| formula | space group | case | theory | remark | lattice thermal conductivity along the c axis at 300 K [W/(m K)] |
|---|---|---|---|---|---|
| CaZn5O6 | P31m | - | r2SCAN | doubtful: two programs disagree under PBEsol | 13.94 |
| AlBN<sub>2</sub> | P-4m2, No. 115 | +1.5% isotropic strain within the (110) plane | r2SCAN | doubtful: two programs disagree under PBEsol | 68.63 |